DFT results

LaZrNO2 (space group I212121) was studied in DFT (r2SCAN), where its reciprocal of the direction-averaged inverse hole effective mass equals 1.263 m₀.

UNiGa (space group P-62m, No. 189) was studied in DFT (PBEsol), where its single-crystal elastic constant C13 equals 123.6 GPa, its single-crystal elastic constant C33 equals 242.9 GPa, its single-crystal elastic constant C44 equals 70.99 GPa, its highest spin moment of any atom equals 1.478 Bohr magnetons, its Poisson's ratio ν_H in the Hill approximation equals 0.337 and its longitudinal sound speed in the polycrystalline material equals 4.061 km/s.

SmLuSi (space group I4/mmm) was studied in DFT (PBEsol), where its net magnetic moment μ equals 2.00 μB per atom.

Zr5Co2SiGe3 (space group P3m1) was studied in PBEsol+SOC, where its net magnetic moment μ equals 0.08 μB per atom.